Simulation summary

tetragonal HgZnSe2 [I-42d] by r2SCAN+rVV10 → K/μ 3.00, longitudinal sound velocity 3.55 km/s, transverse speed of sound 1.70 km/s, average elastic wave velocity vm 1.92 km/s, Debye temperature 194 K, κ_min 0.45 W/(m K)
hexagonal Hf6PdBi2 [P-62m] by DFT (r2SCAN) (remark: metallic, and in good metals electrons carry most of the heat) → K/μ 2.00, longitudinal sound velocity 3.91 km/s, transverse speed of sound 2.14 km/s, average elastic wave velocity vm 2.39 km/s, Debye temperature 254 K, κ_min 0.58 W/(m K)
tetragonal Pt4Au5 [I4/mmm] by DFT (r2SCAN) (remark: metallic, and in good metals electrons carry most of the heat) → K/μ 6.02, longitudinal sound velocity 3.50 km/s, transverse speed of sound 1.29 km/s, average elastic wave velocity vm 1.47 km/s, Debye temperature 172 K, κ_min 0.52 W/(m K)
hexagonal Hf3Al [P63/mmc] by DFT (r2SCAN) (remark: metallic, and in good metals electrons carry most of the heat) → K/μ 1.85, longitudinal sound velocity 4.11 km/s, transverse speed of sound 2.30 km/s, average elastic wave velocity vm 2.56 km/s, Debye temperature 280 K, κ_min 0.65 W/(m K)
tetragonal Mn2ZrGe4O12 [P4/nbm] by r2SCAN+U → K/μ 2.21, longitudinal sound velocity 6.77 km/s, transverse speed of sound 3.60 km/s, average elastic wave velocity vm 4.02 km/s, Debye temperature 523 K, κ_min 1.5 W/(m K)
tetragonal Ca4LaAg5 [P4/mmm] by DFT (r2SCAN) (remark: metallic, and in good metals electrons carry most of the heat) → K/μ 2.48, longitudinal sound velocity 3.43 km/s, transverse speed of sound 1.76 km/s, average elastic wave velocity vm 1.97 km/s, Debye temperature 199 K, κ_min 0.45 W/(m K)
hexagonal Y2In [P63/mmc] by DFT (r2SCAN) (remark: metallic, and in good metals electrons carry most of the heat) → K/μ 1.92, longitudinal sound velocity 4.11 km/s, transverse speed of sound 2.28 km/s, average elastic wave velocity vm 2.54 km/s, Debye temperature 248 K, κ_min 0.52 W/(m K)
triclinic Ba3Ge2B6O16 [P-1] by DFT (r2SCAN) → K/μ 1.84, longitudinal sound velocity 5.52 km/s, transverse speed of sound 3.10 km/s, average elastic wave velocity vm 3.44 km/s, Debye temperature 449 K, κ_min 1.3 W/(m K)
tetragonal Ti5NbFe4 [P4/mmm] by DFT (r2SCAN) (remark: metallic, and in good metals electrons carry most of the heat) → K/μ 2.02, longitudinal sound velocity 6.78 km/s, transverse speed of sound 3.70 km/s, average elastic wave velocity vm 4.13 km/s, Debye temperature 514 K, κ_min 1.4 W/(m K)
hexagonal Nb2FeSi3 [P63/mmc] by DFT (r2SCAN) (remark: metallic, and in good metals electrons carry most of the heat) → K/μ 1.60, longitudinal sound velocity 7.84 km/s, transverse speed of sound 4.57 km/s, average elastic wave velocity vm 5.07 km/s, Debye temperature 640 K, κ_min 1.7 W/(m K)
trigonal Ba3Ti2NbO9 [P-3m1] by r2SCAN+U (remark: metallic, and in good metals electrons carry most of the heat) → K/μ 1.61, longitudinal sound velocity 7.09 km/s, transverse speed of sound 4.13 km/s, average elastic wave velocity vm 4.58 km/s, Debye temperature 578 K, κ_min 1.5 W/(m K)
monoclinic Ca3In4Al2 [C2/m] by DFT (r2SCAN) (remark: metallic, and in good metals electrons carry most of the heat) → K/μ 1.45, longitudinal sound velocity 4.12 km/s, transverse speed of sound 2.47 km/s, average elastic wave velocity vm 2.73 km/s, Debye temperature 275 K, κ_min 0.58 W/(m K)
tetragonal Ca2RhIr3Sn4 [P-4m2] by DFT (r2SCAN) (remark: metallic, and in good metals electrons carry most of the heat) → K/μ 4.60, longitudinal sound velocity 3.98 km/s, transverse speed of sound 1.64 km/s, average elastic wave velocity vm 1.85 km/s, Debye temperature 198 K, κ_min 0.52 W/(m K)
cubic MgNi4Sn [F-43m] by DFT (r2SCAN) (remark: metallic, and in good metals electrons carry most of the heat) → K/μ 3.06, longitudinal sound velocity 5.25 km/s, transverse speed of sound 2.51 km/s, average elastic wave velocity vm 2.82 km/s, Debye temperature 356 K, κ_min 1.0 W/(m K)
tetragonal Hf3Sb [I-4] by DFT (r2SCAN) (remark: metallic, and in good metals electrons carry most of the heat) → K/μ 2.16, longitudinal sound velocity 4.01 km/s, transverse speed of sound 2.14 km/s, average elastic wave velocity vm 2.39 km/s, Debye temperature 254 K, κ_min 0.58 W/(m K)
monoclinic Nd2Te4O11 [C2/c] by DFT (r2SCAN) → K/μ 1.51, longitudinal sound velocity 4.09 km/s, transverse speed of sound 2.43 km/s, average elastic wave velocity vm 2.69 km/s, Debye temperature 321 K, κ_min 0.80 W/(m K)
orthorhombic NbRuP [Pnma] by DFT (r2SCAN) (remark: metallic, and in good metals electrons carry most of the heat) → K/μ 2.15, longitudinal sound velocity 7.00 km/s, transverse speed of sound 3.75 km/s, average elastic wave velocity vm 4.19 km/s, Debye temperature 517 K, κ_min 1.4 W/(m K)
GdAuSn [P63mc] by DFT (r2SCAN) (remark: metallic, and in good metals electrons carry most of the heat) → K/μ 1.82, longitudinal sound velocity 3.65 km/s, transverse speed of sound 2.06 km/s, average elastic wave velocity vm 2.29 km/s, Debye temperature 236 K, κ_min 0.52 W/(m K)
Nb6Mo5Ir [Immm] by DFT (r2SCAN) (remark: metallic, and in good metals electrons carry most of the heat) → K/μ 2.37, longitudinal sound velocity 5.96 km/s, transverse speed of sound 3.10 km/s, average elastic wave velocity vm 3.47 km/s, Debye temperature 405 K, κ_min 1.0 W/(m K)
Sr5Si2N6 [C2/m] by DFT (r2SCAN) → K/μ 2.38, longitudinal sound velocity 5.48 km/s, transverse speed of sound 2.84 km/s, average elastic wave velocity vm 3.18 km/s, Debye temperature 372 K, κ_min 0.96 W/(m K)
triclinic C9H16B9CoP2 [P-1] by r2SCAN+rVV10 → K/μ 1.87, longitudinal sound velocity 3.48 km/s, transverse speed of sound 1.95 km/s, average elastic wave velocity vm 2.17 km/s, Debye temperature 303 K, κ_min 0.90 W/(m K)
Ca2MgAg5 [I4/mmm] by DFT (r2SCAN) (remark: metallic, and in good metals electrons carry most of the heat) → K/μ 2.56, longitudinal sound velocity 3.69 km/s, transverse speed of sound 1.87 km/s, average elastic wave velocity vm 2.09 km/s, Debye temperature 225 K, κ_min 0.54 W/(m K)
orthorhombic La3SnSi [Cmmm] by DFT (r2SCAN) (remark: metallic, and in good metals electrons carry most of the heat) → K/μ 1.76, longitudinal sound velocity 3.95 km/s, transverse speed of sound 2.25 km/s, average elastic wave velocity vm 2.50 km/s, Debye temperature 236 K, κ_min 0.47 W/(m K)
rhombohedral CoIn2GeO6 [R3] by r2SCAN+U → K/μ 2.38, longitudinal sound velocity 6.27 km/s, transverse speed of sound 3.26 km/s, average elastic wave velocity vm 3.64 km/s, Debye temperature 486 K, κ_min 1.4 W/(m K)